When a surface Al atom (bonded to 6 Al, and to Cl of the adsorbate; 0.3 Å above the adsorbate-free surface's top heavy atom) beside the adsorbed product of the step MoO2Cl2 → MoO2Cl* + Cl* on clean Al(111) surface (coverage 0.91 per nm²) is calculated with r2SCAN+rVV10 (remark: not fully relaxed in its magnetic state; the product may have lower forms), the shortest bond length Al-Al is 2.80 Å, the longest bond length Al-Al is 2.93 Å and the bond length Al-Cl (to the adsorbate) is 2.21 Å.